DFT results

Crystal; Case; Theory; Remark; log10 of the net rate per site in s⁻¹ at 150 °C, ignoring competing reactions; log10 of the net rate per site in s⁻¹ at 250 °C, ignoring competing reactions; log10 of the net rate per site in s⁻¹ at 350 °C, ignoring competing reactions; log10 of the net rate per site in s⁻¹ at 450 °C, ignoring competing reactions
amorphous SiO2 film surface with an areal OH density of 4.1/nm²; reaction O-H* + SiMe(NMe2)3 → O-SiMe(NMe2)2* + HNMe2 (SiMe(NMe2)3 = tris(dimethylamino)(methyl)silane), surface cell area 1.45 nm², p = 10 Pa; transition-state theory on HSE06-D3(BJ)//r2SCAN+rVV10; "r2SCAN+rVV10 missed its lab check on sticking probabilities; one patch of a glass that a learned potential made; the slab has a lower form"; -1.0; -1.6; -2.0; -2.3